| compound | case | theory | remark | BE(Ir 4f7/2) relative to the Fermi edge with single-line experimental calibration [eV] | Ir 4f7/2 CLS relative to the substrate component [eV] | Ir 4f7/2 XPS shift due to initial-state effects, measured from the substrate's own peak [eV] | final-state term of ΔEB(Ir 4f7/2) relative to the substrate peak [eV] |
|---|---|---|---|---|---|---|---|
| Ir(111) slab with a p(2×2) array of O adatoms in threefold fcc positions (¼ monolayer) | surface Ir atom (bonded to 9 Ir, and to Cl of the adsorbate; 1.2 Å below the adsorbate-free surface's top heavy atom; one of 3 alike) beside reacted SiMe2Cl2 (split into C2H6ClSi (on Ir and O) and Cl (on Ir)), adsorption density 0.98 nm⁻² | r²SCAN ΔSCF on r²SCAN+rVV10 geometries | its lab check passed, but had no case like this; other products may be lower | 60.43 | -0.38 | -0.42 | 0.04 |